Calculated properties

Crystal	System	Method	Remark	Result
bare GaP(110)	etch step (*P)2(*PH)GaF → the surface without it + GaF(g) (GaF leaving; once the site has reacted with 1 HF), 1.25 nm² cell	r2SCAN+rVV10	a structure isn't fully relaxed; it's only for a move to another site; its electronic state is in doubt; the saddle may be that of another motion	ΔZPE of the barrier -0.07 eV
reaction Al(N(CH3)2)* → Al* + N(CH3)2* on Al/Rh-terminated RhAl(110) precovered with 4.0 Cl per nm²	1.01 nm² cell	harmonic transition-state theory on optB88-vdW//rev-vdW-DF2	the same calculation in rev-vdW-DF2 missed its lab check on clean surfaces' barriers; the barrier may be too high, as the path starts above the reactants' lowest state; the layer rearranges into a higher form than its reference, and a lower one may exist	200 °C forward rate constant, log10(k/s⁻¹) -5.1; 300 °C forward rate constant, log10(k/s⁻¹) -2.1; 400 °C forward rate constant, log10(k/s⁻¹) -0.1
amorphous SiO₂ surface carrying 4.1 × 10¹⁴ OH/cm²	band of the antisymmetric Hf-Cl stretch of Cl bonded to Hf (one mode per cell) at the reacting site after the step O-H* + HfCl4 → O-HfCl3* + HCl, 1.5 nm² cell	PBEsol	not checked against measurements; one small patch, and a learned potential made the glass; the product may have lower forms; less sure, as it couples to atoms that were held	integrated IR absorption intensity per cell, polarised along the surface normal 2.7 km/mol
non-crystalline In–Ga–Zn oxide with [In]:[Ga]:[Zn] = 1:1:2	Ga atom (bonded to 4 O; 2.88 Å from the defect) at an O vacancy (charge +2; the missing O was bonded to 1 Ga and 3 Zn; nearest metals Zn at 2.1 Å, Zn at 2.3 Å, Ga at 2.9 Å, Zn at 2.9 Å and Zn at 3.4 Å)	HSE06 on r2SCAN geometries	such values missed their lab check; a learned potential made the glass	NQCC C_Q for Ga-71 31.8 MHz